DFT results

DFT-r2SCAN gives Li8Hg2In (space group R-3m) a volume-normalized absorption cross section of a small nanosphere in water (400–700 nm) of 46 μm²/μm³ and a volume-normalized absorption cross section of a small nanosphere in water (700–1350 nm) of 2.0 μm²/μm³. DFT-r2SCAN gives CaLa₂Zn₈ (space group Immm) an ε2^inter(3 eV) of 9.4 and an ε2^inter(5 eV) of 6.5. DFT-r2SCAN gives DyCu₄Al₈ (space group I4/mmm) a g(EF) of 0.25 per eV per atom. DFT-r2SCAN gives Hf₂Ti₄In₂C (space group Immm) a g(EF) of 0.60 per eV per atom.